formula & symmetry & theory & Wigner coherence term as a fraction of the total lattice thermal conductivity at 300 K (r2SCAN, Boltzmann transport) [%] & lattice thermal conductivity anisotropy ratio κ$_{max}$/κ$_{min}$ at 300 K (BTE, r2SCAN) & lattice thermal conductivity along the least conductive direction at 300 K (BTE, r2SCAN) [W/mK] & r2SCAN Boltzmann-equation mean phonon linewidth relative to frequency at 300 K [%] & direction-averaged lattice thermal conductivity κ$_{L}$ at 300 K from dispersion-corrected r2SCAN [W/mK] \\
\hline
Sr3GaP3 & Cmce & Boltzmann equation in r2SCAN+rVV10 & 8.78 & 1.23 & 2.29 & 2.10 & 2.56 \\